DFT results

cubic copper (Fm-3m, cubic), substitutional Mo-P pair (both on Cu sites), 108-site cell, d_pair = 2.43 Å, site-to-site distance 2.53 Å, 4 host neighbors in common; DFT-r2SCAN (remark: this method missed its lab check on indium's pairs in Cu and Ag); binding energy (positive for attraction) 0.437 eV
one potassium atom on free-standing monolayer 1H-MoS2 with a vacancy of one molybdenum and all its six sulfur neighbours; RPBE on r2SCAN+rVV10 geometries (remark: the same calculation in r2SCAN+rVV10 missed its lab check; the empty opening is metastable); binding energy at the most stable site, relative to the free atom (positive = bound) 2.91 eV; relative energy of the permeation transition state (reference: isolated atom) -1.17 eV; energy at the most stable site relative to an adatom on the pristine sheet -1.69 eV; transition-state energy for passing through the sheet, relative to an adatom on the pristine sheet 0.05 eV
hexagonal ruthenium (P63/mmc, hexagonal), substitutional-interstitial Ti-C pair (Ti on the Ru site), supercell with 96 lattice sites; PBEsol on rescaled r2SCAN geometries (remark: not checked against measurements); binding energy of the lowest-energy configuration found (positive = attractive) 0.488 eV
single W atom on S-deficient freestanding monolayer 1H-MoS2, one S atom removed from the top surface; HSE06+rVV10 on r2SCAN+rVV10 geometries (remark: the same calculation in r2SCAN+rVV10 missed its lab check; a lower state that displaces an atom of the sheet isn't counted); binding energy at the most stable site, relative to the free atom (positive = bound) 4.92 eV; energy at the most stable site relative to an adatom on the pristine sheet -3.09 eV
lone Ti adatom on a suspended h-BN sheet, one layer thick, with a tetravacancy of one N and its three neighbours, its 6 edge atoms each saturated with one H; HSE06+rVV10 on r2SCAN+rVV10 geometries (remark: the same calculation in r2SCAN+rVV10 missed its lab check); binding energy at the most stable site, relative to the free atom (positive = bound) 0.77 eV; relative energy of the permeation transition state (reference: isolated atom) 0.42 eV; energy at the most stable site relative to an adatom on the pristine sheet -0.07 eV; transition-state energy for passing through the sheet, relative to an adatom on the pristine sheet 1.11 eV
V adatom on free-standing graphene with a divacancy having 4 edge C atoms substituted by O; r2SCAN+rVV10 (remark: this method missed its lab check); binding energy at the most stable site, relative to the free atom (positive = bound) 3.02 eV; relative energy of the permeation transition state (reference: isolated atom) -1.96 eV; formation energy at the most stable site, referenced to bulk V 1.89 eV; E_f of the penetration transition state (μ_V = bulk V) 2.96 eV; energy at the most stable site relative to an adatom on the pristine sheet -1.94 eV; transition-state energy for passing through the sheet, relative to an adatom on the pristine sheet -0.87 eV
one Ir atom on free-standing graphene with a 555-777 divacancy; RPBE on r2SCAN+rVV10 geometries (remark: the same calculation in r2SCAN+rVV10 missed its lab check); binding energy at the most stable site, relative to the free atom (positive = bound) 2.28 eV; relative energy of the permeation transition state (reference: isolated atom) -0.21 eV; energy at the most stable site relative to an adatom on the pristine sheet -1.63 eV; transition-state energy for passing through the sheet, relative to an adatom on the pristine sheet 0.44 eV
Pd/1H-WSe2 free-standing monolayer with a four-Se vacancy cluster made of two adjacent empty columns (one Pd atom); rev-vdW-DF2 on r2SCAN+rVV10 geometries (remark: the same calculation in r2SCAN+rVV10 missed its lab check); binding energy at the most stable site, relative to the free atom (positive = bound) 4.06 eV; relative energy of the permeation transition state (reference: isolated atom) -2.52 eV; energy at the most stable site relative to an adatom on the pristine sheet -2.10 eV; transition-state energy for passing through the sheet, relative to an adatom on the pristine sheet -0.56 eV
one Li adatom on freestanding intact graphene with the in-plane lattice expanded by 6% biaxially; rev-vdW-DF2 on r2SCAN+rVV10 geometries (remark: the same calculation in r2SCAN+rVV10 missed its lab check); binding energy at the most stable site, relative to the free atom (positive = bound) 1.83 eV; relative energy of the permeation transition state (reference: isolated atom) 3.21 eV
one Mo atom on free-standing graphene with a four-atom hole (one C and its three neighbours) whose 6 rim atoms each carry one H; HSE06+rVV10 on r2SCAN+rVV10 geometries (remark: the same calculation in r2SCAN+rVV10 missed its lab check; a lower state that displaces an atom of the sheet isn't counted); binding energy at the most stable site, relative to the free atom (positive = bound) 1.66 eV; energy at the most stable site relative to an adatom on the pristine sheet -1.39 eV
one Sr atom on a perfect, vacancy-free 1T-HfSe2 ML sheet (freestanding); RPBE on r2SCAN+rVV10 geometries (remark: the same calculation in r2SCAN+rVV10 missed its lab check; may not be converged); binding energy at the most stable site, relative to the free atom (positive = bound) 2.68 eV; relative energy of the permeation transition state (reference: isolated atom) 1.93 eV
one H atom on free-standing monolayer h-BN with a four-atom hole (one N and its three neighbours) whose 6 rim atoms are replaced by O; rev-vdW-DF2 on r2SCAN+rVV10 geometries (remark: barely checked against measurements); binding energy at the most stable site (relative to the free atom, positive if bound) 0.08 eV; energy relative to ½ H2 (at its deepest site) 2.34 eV; energy relative to an adatom on the pristine sheet (at its deepest site) -0.01 eV